Simulation summary

crystal; symmetry; case; theory; remark; result
hexagonal ZrO; P-62m, #189; -; MGGAC; -; density of states N(E) averaged over approximately EF ± 0.2 eV 0.020 states/eV per atom
Ba2Ni4Zn3Ga; P-4m2, #115; -; LDA; -; density of states N(E) averaged over approximately EF ± 0.2 eV 0.609 states/eV per atom
InB4N2As3; R3m; on the lattice of InB4N2P3; optB88-vdW; -; density of states N(E) averaged over approximately EF ± 0.2 eV 0.129 states/eV per atom
Au2CuSn4; C2/m, #12; pressure: 1.5 GPa; WC; -; density of states N(E) averaged over approximately EF ± 0.2 eV 0.328 states/eV per atom
PtZrSe3Te; Pm, #6; under uniaxial strain of -1.5% in the [001] direction; LDA; -; density of states N(E) averaged over approximately EF ± 0.2 eV 0.192 states/eV per atom
BaSbAs2; C2/m, #12; -; PBEsol; -; density of states N(E) averaged over approximately EF ± 0.2 eV 0.143 states/eV per atom
HfGe2; Cmcm, #63; ε = +3% along [100], all other strain components zero; r2SCAN; -; "density of states N(E) averaged over approximately EF ± 0.2 eV 0.273 states/eV per atom; E_strain 9.685 meV atom⁻¹; uniaxial stress σ (positive in tension) 5.944 GPa"
Hf3Ti2In3; Immm; +2.4% shear strain between [001] and [100]; N12; -; density of states N(E) averaged over approximately EF ± 0.2 eV 0.842 states/eV per atom
VW3C2N2; P3m1, #156; -; AM05; -; density of states N(E) averaged over approximately EF ± 0.2 eV 0.271 states/eV per atom
MoNi3; Pmmn, #59; +2.4% biaxial strain in (001), no Poisson relaxation; HSEsol; -; "density of states N(E) averaged over approximately EF ± 0.2 eV 0.462 states/eV per atom; E_strain 23.48 meV atom⁻¹; ⟨σ∥⟩ (tension positive) 13.38 GPa"
In3GaP2Sb2; Pm, #6; -; PBEsol; -; density of states N(E) averaged over approximately EF ± 0.2 eV 0.103 states/eV per atom
V2Ta5; I4/mmm, #139; lattice fixed to that of Zr2Ta5; r2SCAN; -; density of states N(E) averaged over approximately EF ± 0.2 eV 1.577 states/eV per atom
TiAsSe4; P2/m; -; rVV10; -; density of states N(E) averaged over approximately EF ± 0.2 eV 0.456 states/eV per atom
Mg2Ga6N; Fm-3m, #225; -; HSE06; doubtful; density of states N(E) averaged over approximately EF ± 0.2 eV 0.268 states/eV per atom
Ta2GaCl6; C2/m, #12; -1.5% biaxial strain in (001), no Poisson relaxation; rev-vdW-DF2; -; "density of states N(E) averaged over approximately EF ± 0.2 eV 0.178 states/eV per atom; E_strain 3.371 meV atom⁻¹; ⟨σ∥⟩ (tension positive) -1.299 GPa"
InAs; Fm-3m, #225; lattice fixed to that of InSb; LDA; -; "density of states N(E) averaged over approximately EF ± 0.2 eV 0.725 states/eV per atom; average Fermi velocity 7.689 10⁵ m/s"
HfCuSiAs; P4/nmm, #129; sheared by +0.75% between the [001] and [100] axes; PBEsol; -; "density of states N(E) averaged over approximately EF ± 0.2 eV 0.177 states/eV per atom; E_strain 0.221 meV atom⁻¹; shear stress 0.618 GPa"
Pd5NiGe4; Pm, #6; -; PBEsol; -; density of states N(E) averaged over approximately EF ± 0.2 eV 0.210 states/eV per atom
In2CaGe; Fm-3m; -; r2SCAN; -; "density of states N(E) averaged over approximately EF ± 0.2 eV 0.329 states/eV per atom; average Fermi velocity 10.15 10⁵ m/s"
Ti2SiCrC4; P3m1, #156; lattice fixed to that of Ti2SiMoC4; TPSS; doubtful: the run may have ended in a false, metastable or unconverged electronic or spin state; "density of states N(E) averaged over approximately EF ± 0.2 eV 0.570 states/eV per atom; maximum local spin moment 0.000 μB"
AgIn6Sn; P4/mmm, #123; -; GAM; doubtful; density of states N(E) averaged over approximately EF ± 0.2 eV 0.474 states/eV per atom
NbW6Al; P4/mmm, #123; -; PBEsol; -; density of states N(E) averaged over approximately EF ± 0.2 eV 0.732 states/eV per atom
BaIrGeO6; P312; -; TM; -; "density of states N(E) averaged over approximately EF ± 0.2 eV 0.344 states/eV per atom; degree of spin polarisation around EF 56.60 %; maximum local spin moment 1.401 μB"
Nb2Co; P-3m1, #164; -; PBEsol+SOC; -; "density of states N(E) averaged over approximately EF ± 0.2 eV 0.915 states/eV per atom; maximum local spin moment 1.061 μB; highest atom-resolved orbital moment mL in absolute value 0.059 μB"